Within transition-state theory on ωB97M-V//r2SCAN+rVV10, RuO4 adsorbed on a full inhibitor layer of octylphosphonic acid (bound by OctPO3H2 + OH* → PC8H18O3* + H2O; 0.7 per nm²) on methylated amorphous SiO2 with 2.8 Si-CH3/nm² and 1.4 OH/nm² (model of SiOCH) (1.45 nm² surface unit cell) (remark: not checked against measurements; one patch of a glass that a learned potential made; the slab may have a lower form; with estimated vibrations) is found to have an Arrhenius desorption activation energy of the intact molecule at 250 °C of 0.38 eV, a common logarithm of k_des in s⁻¹ for the molecularly adsorbed species leaving intact at 150 °C of 10.9, a common logarithm of k_des in s⁻¹ for the molecularly adsorbed species leaving intact at 250 °C of 11.8 and a common logarithm of k_des in s⁻¹ for the molecularly adsorbed species leaving intact at 350 °C of 12.3.
(cyclopentadienyl)tris(dimethylamido)hafnium adsorbed on a full inhibitor layer of bis(dimethylamino)dimethylsilane (bound by SiMe2(NMe2)2 → SiC4H12N* + C2H6N*; 1.3 per nm²) on clean W(110) surface (1.48 nm² surface unit cell) was studied in transition-state theory on r2SCAN+rVV10 (remark: not checked against measurements; with estimated vibrations), where its Arrhenius desorption activation energy of the intact molecule at 250 °C equals 0.64 eV, its log10 of the attempt frequency for molecular desorption in s⁻¹ at 250 °C equals 19.1, its common logarithm of k_des in s⁻¹ for the molecularly adsorbed species leaving intact at 150 °C equals 11.4 and its common logarithm of k_des in s⁻¹ for the molecularly adsorbed species leaving intact at 250 °C equals 12.9.
Within transition-state theory on ωB97M-V//r2SCAN+rVV10, (ethylcyclopentadienyl)(pyrrolyl)ruthenium adsorbed on a full inhibitor layer of acetylacetone (enol) (bound by Hacac + NH2* → C5H7O2* + NH3; 3.4 per nm²), less one molecule per cell, on amorphous Si3N4 surface with 4.3 NH2 nm⁻² and 4.3 NH nm⁻² (1.16 nm² surface unit cell) (remark: not checked against measurements; one patch of a glass that a learned potential made; the slab has a lower form; with estimated vibrations) is found to have an Arrhenius desorption activation energy of the intact molecule at 250 °C of 0.90 eV, a common logarithm of k_des in s⁻¹ for the molecularly adsorbed species leaving intact at 150 °C of 7.2, a common logarithm of k_des in s⁻¹ for the molecularly adsorbed species leaving intact at 250 °C of 9.3 and a common logarithm of k_des in s⁻¹ for the molecularly adsorbed species leaving intact at 350 °C of 10.7.
Tricarbonyl(trimethylenemethane)ruthenium adsorbed on a full inhibitor layer of (dimethylamino)trimethylsilane (bound by SiMe3(NMe2) → SiC5H14N* + ½ H2; 1.9 per nm²), less one molecule per cell, on clean Ru(0001) surface (1.57 nm² surface unit cell) was studied in transition-state theory on optB88-vdW//r2SCAN+rVV10 (remark: not checked against measurements; with estimated vibrations), where its Arrhenius desorption activation energy of the intact molecule at 250 °C equals 3.22 eV, its common logarithm of k_des in s⁻¹ for the molecularly adsorbed species leaving intact at 150 °C equals -20.2, its common logarithm of k_des in s⁻¹ for the molecularly adsorbed species leaving intact at 250 °C equals -12.8 and its common logarithm of k_des in s⁻¹ for the molecularly adsorbed species leaving intact at 350 °C equals -7.8.